Calculated properties

compound, symmetry, system, method, remark, result
TaC, Fm-3m, "free-standing 1.01 nm diameter [100] nanowire, 32 atoms per repeat, as Ta16C16", r2SCAN meta-GGA, -, proportion of bulk bonds up to 2.68 Å long missing from the unrelaxed as-cut structure 17 %; fraction of undercoordinated atoms in the ideal bulk-cut structure 75 %
amorphous InGaZnO_x (In/Ga/Zn molar ratio 1/3/6), -, "Zn atom (bonded to 5 O; to 4 O without the defect; 2.51 Å from the defect) at an O vacancy holding two H (charge +2; as one H on metal and a hydroxyl; the missing O was bonded to 2 Ga and 1 Zn; nearest metals Ga at 1.8 Å, Ga at 1.9 Å, Zn at 2.6 Å, Zn at 3.2 Å and Ga at 3.4 Å)", r2SCAN meta-GGA, such values missed their lab check; a learned potential made the glass, ⁶⁷Zn NQCC (C_Q) 10.0 MHz; asymmetry parameter η of the electric field gradient tensor 0.17
4H-SiC, -, "Ga at the Si position paired with a H interstitial defect (Ga_Si–H_i), on the quasi-cubic site of Si, net spin 1 μB at charge -1 and 0 μB at charge -2", HISS, one charge is never the lowest (negative U); the pair isn't bound at some charges, mass-weighted displacement ΔQ between charge states -1 and -2 1.17 amu^½ Å; maximum atomic displacement between charge states -1 and -2 0.25 Å
(100)-oriented Si0.5Ge0.5 in the 2×1 dimer reconstruction with one chemisorbed H at every dimer atom, -, "surface Si atom (bonded to 3 Ge, and to Mg of the adsorbate; 0.1 Å above the adsorbate-free surface's top heavy atom) beside the adsorbed product of the step Si-H* + MgCp2 → Si-Mg(C5H5)* + CpH, coverage 0.82 per nm²", r2SCAN ΔSCF on r2SCAN+rVV10 geometries, "its lab check passed, but had no case like this; one random arrangement of the alloy; the product may have lower forms", "Si 2p3/2 binding energy (referenced to the vacuum level of the adsorbate-free surface, calibrated to one measured line) 103.63 eV; silicon 2p3/2 core-electron binding energy shift (ΔCEBE) from the same level in the substrate -0.32 eV; Si 2p3/2 XPS shift due to initial-state effects, measured from the substrate's own peak -0.31 eV; screening component of the substrate-referenced silicon 2p3/2 binding-energy shift -0.01 eV"
amorphous In-Ga-O with In:Ga = 3:1, -, "In atom (bonded to 6 O; 2.74 Å from the defect) at interstitial H (charge +1; as a hydroxyl; nearest metals Ga at 2.2 Å, In at 2.6 Å, In at 2.6 Å, In at 2.7 Å and In at 2.7 Å)", LAK on r2SCAN geometries, "such values missed their lab check, which had only other elements; a learned potential made the glass", C_Q (e²qQ/h) of ¹¹⁵In 271 MHz
amorphous In-Ga-Zn oxide (In:Ga:Zn = 10:1:1), -, "O atom (bonded to 1 In and 2 Ga; 3.01 Å from the defect) at an O vacancy (charge 0; the missing O was bonded to 2 Ga and 1 Zn; nearest metals Ga at 1.5 Å, Ga at 1.7 Å, Zn at 2.1 Å, Ga at 3.2 Å and In at 3.5 Å)", HSE06 on r2SCAN geometries, such values missed their lab check; a learned potential made the glass; it may ionize in a larger cell, ¹⁷O NMR quadrupolar coupling parameter C_Q 7.01 MHz
ZrSiO4, I4_1/amd, S at the O position (SO), DD-RSH-CAM, -, ε(4+/2+) − Ev 2.50 eV; Ec − ε(4+/2+) 5.50 eV; ε(2+/0) − Ev 2.75 eV; Ec − ε(2+/0) 5.25 eV
Al diffusion along the Σ3 (112)[1-10] symmetric tilt grain boundary in fcc Rh, -, -, DFT (PBEsol), the same calculation in r2SCAN missed its lab check, "energy of substitutional Al relative to the lowest-energy Al configuration there 0.00 eV; energy of substitutional Al paired with an Rh-site vacancy, relative to the lowest-energy Al state there 1.67 eV; relative energy of the Al interstitial or interstitialcy, referenced to the most stable Al state there 1.75 eV"
MoCl5 adsorbed on Mo(321) already carrying 10.8 NH adsorbates per square nanometre, -, 1.11 nm² cell, r2SCAN+rVV10//rev-vdW-DF2, "the same calculation in rev-vdW-DF2 missed its lab check on clean surfaces; the layer rearranges into a higher form than its reference, and a lower one may exist; an adsorbed state may be short-lived; it may split as it lands", "E_ads − E_ads(clean surface), positive if weaker 3.35 eV"
the reaction Si2Cl6* → 2 SiCl3* on Si-terminated PtSi(011) (axes b < a < c) precovered with 17.7 Pt per nm², -, 1.58 nm² cell, RPBE//rev-vdW-DF2, "a lower path, on which other bonds change too, may exist; only an estimate, as no saddle converged; the reactant is unbound in this method, so this means little", transition-state energy relative to the adsorbed reactant 0.96 eV
restructured a-Ta2O5 with OH groups after adsorption of 4.7 HCl molecules per nm², -, "removal of one surface atom as H2O(g), 1.27 nm² cell", r2SCAN+rVV10, "not checked against measurements; a rebuilt layer, which a real surface needn't reach; an upper bound; one patch of a glass that a learned potential made; the starting surface has a lower form", "energy of removal at the most favourable site found, using surface ligands where any are needed 0.79 eV"
amorphous InGaZnO_x (In/Ga/Zn molar ratio 1/3/2), -, "O atom (neighbours Ga at 1.91 Å (which has 4 O), Ga at 1.94 Å (5 O), Zn at 2.01 Å (4 O)), defect-free, quenched sample 8, 1 eV broadening, energy scale calibrated to ZnO's measured peak", LAK with a full core hole on r2SCAN geometries, not checked against measurements; a learned potential made the glass, "O K-edge XANES peak height (absolute cross section, peak 1 of 4) 1.11 Mb; σ_peak (O K-edge, 2nd of 4 peaks) 0.80 Mb; absolute height of the 3rd of 4 oxygen K-edge absorption peaks 0.66 Mb; σ_peak (O K-edge, peak 4 of 4) 0.33 Mb"
monoclinic HfO2, P21/c, "Zr on Hf's site next to a vacancy of O, charge +1, spin 1/2, on the O site with 3 Hf at a mean 2.08 Å, about C1 symmetry, nucleus: Hf with 7 O at 2.05 to 2.25 Å, 3.4 Å from the atom with the most spin", PBEsol on HSE06 geometries, -, Voronoi atomic spin population ρ 0.005 electrons
ordered In0.75Al0.25As, P-43m, "Au at the Al position (AuAl), an ordered alloy", r2SCAN+rVV10 with HSE06 band edges, "a lower state may be missing; unreliable, as a larger cell changes the relaxation energy greatly", relaxation energy for hole capture in charge state -1 0.11 eV
anatase TiO2, I4_1/amd, "Al at the Ti position paired with N at the O position (AlTi–NO), charge +1, spin 1/2, about Cs symmetry, nucleus: O with 1 Al at 1.89 Å and 2 Ti at 1.90 to 1.96 Å, 2.66 Å from the atom with the most spin, mean of 2 alike", HSE06 hybrid DFT, -, ¹⁷O isotropic hyperfine coupling constant -10.1 MHz; anisotropic ¹⁷O hyperfine coupling constant b (A∥ = a + 2b) -2.02 MHz; e²qQ/h for ¹⁷O -1.13 MHz; ηQ 0.52; Voronoi atomic spin population ρ 0.012 electrons; s contribution to the site's PAW-sphere spin magnetisation 0.001 electrons
α-cristobalite SiO2(101) with 4.9 single silanols per nm², -, "band of the O-H stretch of weakly hydrogen-bonded OH bonded to Si (one mode per cell) at the reacting site before the step Y-O-H* + HfCl4 → Y-O-HfCl3* + HCl (earlier: YCp3 binds at O-H and loses Cp as CpH, then H2O replaces the grafted group's Cp with OH, releasing CpH (twice)), 1.6 nm² cell", r2SCAN+rVV10, "such values missed their lab check in r2SCAN+rVV10; one OH had gained or lost an atom beforehand, which the equation doesn't show; noisy force constants", wave number (harmonic) 3684 cm-1; harmonic wavenumber after deuteration (H → D) 2683 cm-1
protonolysis reaction NiCl2(g) + PH3(g) → Ni(PH2)Cl(g) + HCl(g), -, -, transition-state theory with Eckart tunneling on PW6B95-D3(BJ)//ωB97X-D3(BJ), the same calculation in ωB97M-V missed its lab check on rates, common logarithm of the high-pressure limiting rate coefficient in cm³ molecule⁻¹ s⁻¹ at 100 °C -23.0; common logarithm of the high-pressure limiting rate coefficient in cm³ molecule⁻¹ s⁻¹ at 200 °C -20.7; common logarithm of the high-pressure limiting rate coefficient in cm³ molecule⁻¹ s⁻¹ at 300 °C -19.1; common logarithm of the high-pressure limiting rate coefficient in cm³ molecule⁻¹ s⁻¹ at 400 °C -17.9
clean TiN(100), -, "I atom (bonded to Ti of the surface) of reacted SiI4 (split into I3Si (on Ti) and I (on Ti)), coverage 0.86 per nm²", PBEsol ΔSCF on r2SCAN+rVV10 geometries, not checked against measurements; other products may be lower, I 3d5/2 binding energy shift relative to I bonded to Si in gas-phase SiI4 (work function of the adsorbate-free surface added) -4.69 eV
Si2CN4, Aea2, Ru interstitial defect (Ru_i), G0W0 from r2SCAN + r2SCAN relaxation energies, a lower state may be missing; less sure for a partly filled d or f shell; a charge may not be stable; an unsure finite-size correction; the carriers may be the host's own; the host's gap may be too narrow; not converged with the cell's size; not checked against measurements, ε(3+/2+) − Ev 0.73 eV
beta-Ga2O3, -, "O interstitial (O_i), net spin 1 μB at charge +1 and 0 μB at charge 0", r2SCAN meta-GGA, "from an extrapolated curve; such barriers missed their lab check, and real ones can be far lower", Marcus barrier height for electron trapping at the defect with charge +1 0.19 eV
amorphous HfO2 between TaN(001) electrodes with 4.8 more O per nm², -, added O atom (bonded to 1 Ta at 2.02 Å and 2 Hf at 2.12 Å; 1.9 Å into the amorphous HfO2 from the electrode's outer plane) at interstitial O (1.9 Å into the amorphous HfO2 from the electrode's outer plane) in a stack, PBEsol ΔSCF on r2SCAN geometries, "atoms' shifts narrowly missed their lab check; one small model of the interface; the stack has a lower, rebuilt form; includes a wider rearrangement of the stack; the shift's zero is unsure by a few tenths of an eV", O 1s CLS vs. the mean BE 3–5.5 Å from the metal in defect-free a-HfO2 -0.89 eV; initial-state contribution to the O 1s core-level shift relative to the average line 3 to 5.5 Å from the metal in defect-free amorphous HfO2 -0.56 eV; final-state (screening) contribution to the O 1s binding-energy shift with respect to the mean peak position 3–5.5 Å from the metal in amorphous HfO2 without the defect -0.33 eV
NiCl2* on NiSi2(111) (Si-terminated) with 6.1 I per nm² pre-adsorbed, -, 1.15 nm² cell, rev-vdW-DF2, a bond is so stretched that an adsorbate may be little more than its pieces, q_ads (Bader) -1.28 e; ΔΦ_ads 0.00 eV; wavenumber of the stiffest harmonic adsorbate mode 303 cm-1
8-formula-unit SrTiO3 perovskite supercell with 1 In substituted for Ti and 1 F for O, -, "lowest arrangement found, stress-free, space group P1, pseudocubic axes a ≤ b ≤ c", r2SCAN+rVV10, "this method missed its lab check; the cell is polar, so this may be a frozen ferroelectric's response; omits the quantum motion that keeps real SrTiO3 non-polar", soft-mode frequency along the c axis 217 cm-1
hafnium carbide (HfC), Fm-3m, "in tension along [110], other stresses relaxed", r2SCAN meta-GGA, past the first instability in r2SCAN, dilatation at 17.5% applied strain in tension 11.5 %; dilatation at 20% applied strain in tension 13.3 %; dilatation at 22.5% applied strain in tension 15.0 %; dilatation at 25% applied strain in tension 16.6 %; dilatation at 27.5% applied strain in tension 18.2 %; dilatation at 30% applied strain in tension 19.9 %